Computed values

| Crystal | Symmetry | System | Method | Remark | Result | lab value |
|---|---|---|---|---|---|---|
| ordered Sc0.5Al0.5BN2 | Pm, monoclinic | - | r²SCAN | - | mean electronic relative permittivity 5.627; long-wavelength refractive index (mean over directions) 2.372 | - |
| ordered Cd0.5Hg0.5Se0.5Te0.5(11-20) surface | P3m1, trigonal | 6.6 Å thick layer | GGA-PBEsol | - | computed smallest direct gap 1.643 eV | - |
| Ti3Co3GeSi2 | P-62m | - | GGA-PBEsol | - | formation energy -0.77 eV per atom | - |
| PtSTe | P-3m1, trigonal | Sb substituting for Te, 1 in every 8 substituted | r2SCAN+D3(BJ) | - | density of states within about 0.4 eV of the Fermi level 0.397 states/eV per atom | - |
| MgTe3Zn2 | P3m1, trigonal | - | GGA-PBEsol | - | computed smallest direct gap 1.137 eV | - |
| Al3Co(11-20) surface | R-3m, rhombohedral | 5.6 Å thick layer | LDA | - | net magnetic moment 0.17 μB per atom | - |
| NbSi2Ti(100) surface | Immm, orthorhombic | 5.4 Å thick layer | PW91 | doubtful: it includes the strain energy of another functional's geometry | surface energy 1.95 J/m² | - |
| S3TaTl(010) surface | Pnma, orthorhombic | 7.1 Å thick layer | GGA-PBE | - | surface energy 0.10 J/m² | - |
| In3SSe2 | - | isolated sheet | r²SCAN | doubtful | ionization potential 6.28 eV | - |
| CaCd2O4Zn | P-42m, tetragonal | - | GGA-PBE | - | hole mass (harmonic mean over directions) 0.900 m_e; energy of mixing from ZnCd3O4 and Ca3ZnO4 in the P-43m structure -19.17 meV/atom | - |
| α-cristobalite silica(001) surface | P43212, tetragonal | 5.3 Å thick layer | HSE06@PBE | - | ionization potential 8.98 eV | SiO2 (amorphous): ionisation energy 9.4 eV |
| 4H-silicon carbide | - | - | PBEsol+D3 | - | computed widest gap near the Fermi level 2.169 eV; computed gap between filled and empty levels 2.169 eV | band gap 3.2 eV (4H, 300 K) |
| MoTaTe4 | P-6m2, hexagonal | - | r2SCAN+rVV10 | - | density of states within about 0.4 eV of the Fermi level 0.406 states/eV per atom | - |
| CsCl-type cobalt aluminide | - | - | LDA | - | density of states within about 0.4 eV of the Fermi level 0.433 states/eV per atom | - |
| ferroelectric orthorhombic hafnia(100) surface | - | 5.3 Å thick layer | PW91 | - | ionization potential 7.31 eV | - |
| GaTe (gallium telluride) | - | neutral Te-on-Ga antisite defect in a sheet, Te-rich limit, 36-atom supercell | PET-MAD-S 1.6 (machine-learned potential) | - | formation energy 1.47 eV | - |